Computed values

Task: estimate the r2SCAN result for Ca2 Cu3 O10 Ra2 Tl2 (Imm2, orthorhombic) (remark: Two compounds that might be among its lowest competing phases, Tl7Ra8Ca8Cu12O39 (structure by analogy, space group I4/mmm, with 74 atoms in its primitive cell) and Tl5Ra6Ca6Cu9O29 (structure by analogy, space group P4/mmm, with 55 atoms in its primitive cell), went uncalculated, so the energy above the hull may be too low).
Answer: energy above hull (E_hull) 12 meV per atom

Q: What does r2SCAN give for Hf4 Pd1 Ti1 (P4/mmm, tetragonal)?
A: The B0 is 107 GPa.